DFT results

F-43m BP with [C_P] = 1.3×10²¹ cm⁻³ (3.12% of P sites), periodically repeated neutral dopants, lattice constants fixed at the undoped r2SCAN values, no SOC by LAK on r²SCAN geometries (remark: the same calculation in HSE06 missed its lab check) -> Drude effective mass for an equal density of holes in the rigid bands of the undoped host 0.419 m₀, unscreened ħω_p (undoped host, rigid bands, same hole concentration) 2.10 eV
amorphous indium gallium zinc oxide with an atomic ratio of In:Ga:Zn = 1:1:4, O atom (bonded to 1 In and 3 Zn; 3.00 Å from the defect) at an O vacancy holding two H (charge 0; as two H on metals; the missing O was bonded to 2 In and 2 Zn; nearest metals In at 2.0 Å, Zn at 2.1 Å, Zn at 2.2 Å, In at 2.9 Å and Ga at 3.1 Å) by LAK on r²SCAN geometries (remark: such values missed their lab check; a learned potential made the glass) -> ¹⁷O quadrupolar coupling constant C_Q 1.76 MHz
reaction NiCp(NO)* → Ni(Cp)* + NO* on Si-terminated NiSi2(111) precovered with 7.8 H per nm², A = 1.15 nm² by harmonic transition-state theory on r²SCAN+rVV10//rev-vdW-DF2 (remark: the same calculation in rev-vdW-DF2 missed its lab check on clean surfaces' barriers; the layer rearranges into a higher form than its reference, and a lower one may exist; may be too fast, as any rise to the separated fragments isn't counted) -> base-10 logarithm of the forward reaction rate constant in s⁻¹ at 200 °C 6.2, base-10 logarithm of the forward reaction rate constant in s⁻¹ at 300 °C 7.3, base-10 logarithm of the forward reaction rate constant in s⁻¹ at 400 °C 8.1, log10 of the reactive sticking coefficient at 300 °C, neglecting site blocking by the layer -4.5
ZrI3(ads) → ZrI2(ads) + I(ads) on Al-terminated D023-ZrAl3(110) by rev-vdW-DF2 (remark: this method puts whole depositions too far uphill) -> reaction energy for separately adsorbed reactants and products -0.31 eV
rhombohedral LaAlO3, Hf_Al–H_i, q = 0, point group C1 by HSE06 at r²SCAN's lattice -> H–Hf bond length at the defect 1.886 Å
diamond cubic Si (Fd-3m), Pt on Si's site next to Sn on Si's site, charge +1, spin 1/2, about Cs symmetry, nucleus: Si with 3 Si at 2.33 to 2.36 Å and 1 Sn at 2.55 Å, 6.22 Å from the atom with the most spin by PBEsol on HSE06 geometries (remark: the isotropic part lacks core polarization) -> Si-29 contact hyperfine constant -8.41 MHz, anisotropic part b of the silicon-29 hyperfine interaction (where A∥ = a + 2b) -4.47 MHz
clean Mo(110), band of the symmetric stretch of H bonded to Mo and Si (mixed with the antisymmetric stretch of H bonded to Mo and Si; one mode per cell) at the reacting site after the step SiH3* → SiH2* + H* (earlier: SiH4 dissociates at its bond to H), simulation cell of 1.1 nm² by r²SCAN+rVV10 (remark: not checked against measurements; the product may have lower forms) -> IR intensity per cell with the field normal to the surface 8.9 km/mol
OH-covered monoclinic HfO2(-111) (2.3 terminal OH nm⁻², 2.3 bridging OH nm⁻²), band of the O-H stretch of weakly hydrogen-bonded OH bonded to Hf (2 modes per cell) at the reacting site after the step Mo(CO)6 → Mo(CO)5* + CO, simulation cell of 1.3 nm² by r²SCAN+rVV10 (remark: the product may have lower forms) -> mean internuclear distance r of the bonds taking part in the stretch 0.962 Å, bond-parallel Cartesian force constant k_∥ between the two bonded atoms 49.4 eV/Å², H···O hydrogen bond distance 2.51 Å
magnesium in place of an ruthenium atom in amorphous Ru50Zr50, mean of the per-site values by DFT-r2SCAN (remark: this method missed its lab check; a learned potential made the glass; some hops end in hardly any well; some hops differ from the host atom's; sites were chosen for an easy hop of the host's atom) -> activation energy of the vacancy hop relative to that of Ru itself (difference in barriers minus vacancy binding) -0.21 eV
ZrO2 with the monoclinic P21/c structure and 6.25% cationic substitution by Sn, on a (001) polar-phase template at +2% epitaxial strain, in its own energetically favored orientation, one Zr30Sn2O64 quasirandom configuration by HSE06 on r²SCAN+rVV10 geometries (remark: not checked against measurements) -> energy difference from the polar Pca2_1 film, E − E_film(Pca2_1) -88.9 meV per formula unit
OH-terminated α-cristobalite SiO2(101) with 4.9 single Si-OH groups per nm², band of the O-H stretch of weakly hydrogen-bonded OH bonded to Si (the higher in wavenumber of 2 such; 2 modes per cell) at the reacting site before the step O-H* + Hf(MeCp)2Me(OMe) → O-Hf(MeCp)2(OMe)* + CH4, simulation cell of 1.6 nm² by r²SCAN+rVV10 -> mean internuclear distance r of the bonds taking part in the stretch 0.964 Å, bond-parallel Cartesian force constant k_∥ between the two bonded atoms 48.9 eV/Å², H···O hydrogen bond distance 2.55 Å
aqueous cleavage of the Ge-O bond of Ge(GeH3)3-OGeH3 (a cluster model of germanium's native oxide) by acid hydrolysis with H3O⁺, 1 M etchant, 3 more waters treated explicitly, associative channel by LC-ωPBE-D3(BJ)/SMD//B3LYP-D4 (remark: this method missed its lab check; the change with temperature is unreliable; rough, as its top isn't a saddle) -> lg(k/s⁻¹) per bond from Eyring theory at 80 °C and c(etchant) = 1 mol/L 6.5, lg(k/s⁻¹) per bond from Eyring theory at 160 °C and c(etchant) = 1 mol/L 6.0
h-BN (P63/mmc), O on N's site next to Si on B's site, at the measured lattice, charge 0, atom: B with 2 N at 1.42 to 1.44 Å and 1 O at 1.44 Å, 1.4 Å from the defect by PBEsol ΔSCF on r²SCAN geometries (remark: such values missed their lab check, which had only other elements; less sure, as charge may have moved towards the hole) -> B 1s binding energy shift with respect to the pristine bulk 1.31 eV
clean Rh(111), ordered monolayer of the carboxylic acid C7HF5O2 (R-COOH → RCOO* + ½ H2, R = pentafluorophenyl), surface density 3.22 molecules per nm², 2 in each cell by optB88-vdW on rev-vdW-DF2 geometries (remark: this kind of calculation missed its lab check; such changes were mostly too negative; noisy by about 0.05 eV) -> overlayer-induced change in work function ΔW 0.04 eV
Mo2C (Pbcn), Sc migration by the vacancy mechanism, on Mo's site, paired with a vacancy of Mo, axes a < c < b, rich limits set by the pure elements or spontaneous vacancies, ignoring other compounds by PBEsol on r²SCAN geometries (remark: the same calculation in r2SCAN missed its lab check; diffusion in real samples may be far faster) -> activation energy of diffusion with equilibrium vacancies, Mo-rich 5.64 eV, activation energy of diffusion with equilibrium vacancies, C-rich 5.34 eV
amorphous indium gallium zinc oxide with an atomic ratio of In:Ga:Zn = 4:1:1, In atom (bonded to 5 O; 3.50 Å from the defect) at interstitial H (charge -1; as H on metal; nearest metals In at 1.9 Å, In at 2.0 Å, In at 2.7 Å, In at 2.9 Å and In at 3.5 Å) by HSE06 on r²SCAN geometries (remark: such values missed their lab check, which had only other elements; a learned potential made the glass; usually not the lowest form at this charge) -> ¹¹⁵In NQCC (C_Q) -86 MHz
Ga-site vacancy close to the interface of SiO2 on the polar GaN faces, in GaN, 0.6 Å from interface 1 (GaN (0001), Ga face, against SiO2), 3 N + 1 O neighbours by DFT-r2SCAN (remark: one site in one model; a metastable level in HSE06; a nearby site is lower; a lower state of another sort isn't counted; includes a wider rearrangement of the stack; the carrier is trapped on other atoms nearby; the same calculation in HSE06 missed its lab check) -> ε(0/-1) − E_VBM, GaN 1.02 eV
fully strained Al0.25Ga0.75N epilayer on GaN(0001), Ga atom (bonded to 3 N at 1.86 to 1.87 Å; 2.4 Å from the defect's centre; 3.4 Å into the GaN from the interface at the Ga face (0001) of GaN) at an N vacancy (charge +3; 4.2 Å into the GaN from the interface at the Ga face (0001) of GaN) in a stack by HSE06 ΔSCF (remark: atoms' shifts narrowly missed their lab check; one small model of the interface; the alloy is an ordered stand-in) -> E_B(Ga 2p, with defect) − E_B(Ga 2p, same atom without defect) 1.95 eV
(100)-oriented Si0.5Ge0.5 with a 2×1 surface whose dimer atoms each carry one Cl, etch step (*Ge)2SiCl2 + Cl2(g) → (*Ge)SiCl3 + *GeCl (Cl2 breaking the Si-Ge back bond; once the site has reacted with 1 Cl2), at the silicon atom that originally has 2.03 and 2.09 Å Si-Cl bonds and 2.37 and 2.43 Å Si-Ge bonds, losing the 2.43 Å bond, 1.22 nm² per cell by rev-vdW-DF2//r²SCAN+rVV10 (remark: r2SCAN+rVV10 missed its lab check on barriers; a lower path may exist; includes the strain of a crowded layer; one random arrangement of the alloy) -> activation barrier relative to the adsorbed reactants 0.42 eV, energy of the transition state with respect to the infinitely separated reactants 0.19 eV, activation energy of the reverse reaction 2.28 eV, overall barrier height (largest energy of any state relative to any preceding state) 0.42 eV
rutile SnO2, Ru_Sn defect, charge +1, spin 3/2, about D2h symmetry, nucleus: Ru with 6 O at 1.95 to 1.98 Å, part of the defect and with the most spin by DD-PBE0 on HSE06 geometries -> net unpaired spin inside the atomic Voronoi polyhedron 2.165 electrons
MgO (Fm-3m), Zr on Mg's site, charge +1, 1 unpaired electron, no free-carrier scattering, 1e20 defects/cm³ by PBEsol (partly with r²SCAN force constants) + T-matrix and Boltzmann transport (remark: the same calculation in r2SCAN missed its lab check on dopants that give free carriers; the defect's scattering is probably a little low; leaves out scattering by the defect's spin or reorientation; sensitive to a small gap between the defect's levels) -> κ_L (300 K, defect IFC perturbation only) 43.8 W/m·K
perovskite SrTiO3 with 1 Bi for Sr and 1 Na for Sr in 8 formula units, lowest arrangement found, stress-free, space group P1 by r²SCAN+rVV10 (remark: not checked against measurements; functionals give different space groups) -> mean bond distance around Ti 1.943 Å, d_min of Ti bonds 1.849 Å, Ti effective coordination number 5.7, maximum titanium offset with respect to its site in the ideal structure 0.16 Å, maximum oxygen offset with respect to its site in the ideal structure 0.35 Å
subsurface interstitial B under the Ir(100) surface, 1.7 B atoms/nm², most stable site 2.15 to 4.3 Å deep by rev-vdW-DF2 (remark: the real surface reconstructs, unlike this one) -> B vibrational frequency (lowest of three modes, frozen lattice) 625 cm⁻¹, second lowest of the three B normal-mode frequencies in a rigid host 695 cm⁻¹, B vibrational frequency (highest of three modes, frozen lattice) 697 cm⁻¹
p(2×2)-O on Ru(0001) at a quarter monolayer in hcp hollows, band of the antisymmetric C-H stretch of CH3 bonded to N (mixed with the C-H stretch of CH3 bonded to N; the 3rd highest in wavenumber of 3 such; 2 modes per cell) at the reacting site after the step Hf(NMe2)4 → Hf(NMe2)3* + NMe2*, simulation cell of 1.0 nm² by DFT-PBEsol (remark: such values missed their lab check in r2SCAN+rVV10; the product may have lower forms) -> intensity-weighted band center in the harmonic approximation 2882 cm⁻¹
NiAl (Pm-3m), stretched along [100] with all other stress components relaxed to a constant 2 GPa hydrostatic tension, stress and strain in excess of their hydrostatic values by DFT-r2SCAN (remark: past the first instability in r2SCAN) -> interatomic distance for the most elongated Ni–Ni neighbor pair under 40% tensile strain 4.020 Å, interatomic distance for the most elongated Ni–Ni neighbor pair under 42.5% tensile strain 4.092 Å, interatomic distance for the most elongated Ni–Ni neighbor pair under 45% tensile strain 4.163 Å, interatomic distance for the most elongated Ni–Ni neighbor pair under 47.5% tensile strain 4.235 Å, interatomic distance for the most elongated Ni–Ni neighbor pair under 50% tensile strain 4.307 Å, interatomic distance for the most elongated Ni–Ni neighbor pair under 52.5% tensile strain 4.379 Å
amorphous indium gallium zinc oxide with an atomic ratio of In:Ga:Zn = 1:4:1, Ga atom (bonded to 5 O; 2.81 Å from the defect) at an O vacancy (charge +2; the missing O was bonded to 1 In and 2 Ga; nearest metals Ga at 2.6 Å, In at 2.6 Å, Ga at 2.8 Å, Ga at 3.0 Å and Ga at 3.2 Å) by DFT-r2SCAN (remark: not checked against measurements; a learned potential made the glass; without the cell's charged background, about 0.2 eV higher per unit of positive charge; with the core hole its sign may differ) -> initial-state Ga 1s core-level binding energy shift relative to the Ga average in the defect-free film 0.23 eV, initial-state chemical shift of the Ga 1s XPS binding energy from the same atom's defect-free value 0.27 eV
process H2O2 + SiF(OH)3 → H2O + SiF(OH)2(OOH) in the aqueous phase, 1 M undissociated species in pure water, implicit solvent only by LC-ωPBE-D3(BJ)/SMD//B3LYP-D4 (remark: checked against only a few measurements) -> reaction Gibbs energy Δ_rG at 25 °C 32.9 kJ/mol
Be/Sn co-substituted AlN in the layered hexagonal phase, kept flat, with cation-site fractions of 25% and 25%, respectively, stress-free, Al24Be12Sn12N48 SQS supercell, one configuration by DFT-PBEsol (remark: not checked against measurements) -> a lattice parameter 3.273 Å, c lattice parameter 4.583 Å
O_i near the SiO2/4H-SiC interface, polar (0001) and (000-1) faces, 0.6 Å into the amorphous SiO2 from interface 2, the C face, (000-1), of 4H-SiC against SiO2, bonded to 1 C + 2 Si at charge +2, bonded to 2 Si at charge -2 by DFT-HSE06 (remark: one site in one model; a metastable level; this method missed its lab check) -> (-1/-2) charge transition level above the a-SiO2 VBM 5.03 eV, trap depth below the conduction band of amorphous SiO2, -1/-2 transition 2.44 eV
hydroxylated α-Al2O3(0001) slab carrying 15.3 bridging OH groups per square nanometre, reaction O-H* + (O)2Zr(NEtMe)2* → (O)3Zr(NEtMe)* + HNEtMe (later ligand exchange; following O-H* + Zr(NEtMe)4 → O-Zr(NEtMe)3* + HNEtMe and then O-H* + O-Zr(NEtMe)3* → (O)2Zr(NEtMe)2* + HNEtMe; the grafted Zr is bonded to two O and one OH of the surface), simulation cell of area 1.37 nm² by r²SCAN+rVV10 -> slab HOMO energy vs. vacuum after reaction (any gas-phase product removed) -4.67 eV, energy of the slab's lowest unoccupied state relative to the vacuum level after reaction and removal of any gas-phase product -0.81 eV, outward dipole of the supercell after the reaction and removal of any gaseous by-product, minus that of the pre-reaction surface -0.03 e Å
clean Ag(111), ordered monolayer of the phosphonic acid C6H6F9O3P (R-PO(OH)2 → RPO3H* + ½ H2, R = 1H,1H,2H,2H-perfluorohexyl) by BEEF-vdW on rev-vdW-DF2 geometries (remark: this kind of calculation missed its lab check) -> coverage Γ of lowest E per molecule (tested at 2.32, 2.78 and 3.47) 2.78 molecules/nm²
[NiBr(H2O)5]+ + Br- = [NiBr2(H2O)4] + H2O (aqueous) by r²SCAN-D4/SMD//B3LYP-D4 with no outer waters (remark: the same calculation in ωB97M-V/SMD missed its lab check; the method's mean absolute error on like measurements is 10.1 log units) -> decadic logarithm of the complexation constant at 25 °C 4.5